{"formula": "triclinic Ag2CuPO4", "sg": "P-1, #2", "xc": "r²SCAN+rVV10", "remark": "the magnetic order is undecided", "net magnetization [μB/atom]": 0.11}
{"formula": "Hg2Cd3SeS4", "sg": "I-4m2", "case": "(100) surface", "xc": "r²SCAN+rVV10", "γ_surf [J/m2]": 0.47}